Calculated properties

Within r2SCAN meta-GGA, an In atom (bonded to 5 O; 2.69 Å from the defect) at an O vacancy holding two H (charge +2; as one H on metal and a hydroxyl; the missing O was bonded to 3 In; nearest metals In at 1.9 Å, In at 2.2 Å, In at 2.7 Å, In at 3.1 Å and In at 3.3 Å) in amorphous indium zinc oxide with an atomic In:Zn ratio of 5:1 (remark: such values missed their lab check, which had only other elements; a learned potential made the glass) is found to have a quadrupole coupling C_Q of ¹¹⁵In of 190 MHz and a field-gradient asymmetry η of 0.13.
An In atom (bonded to 5 O and 1 H; to 6 O without the defect; 2.11 Å from the defect) at an O vacancy holding one H (charge +1; as H on metal; the missing O was bonded to 3 In and 1 Zn; nearest metals In at 2.1 Å, In at 2.2 Å, In at 2.5 Å, Zn at 2.7 Å and In at 3.6 Å) in amorphous indium zinc oxide with an atomic In:Zn ratio of 2:1 was studied in r2SCAN meta-GGA (remark: such values missed their lab check, which had only other elements; a learned potential made the glass; includes a lasting rearrangement of the glass), where its quadrupole coupling C_Q of ¹¹⁵In equals 166 MHz and its field-gradient asymmetry η equals 0.21.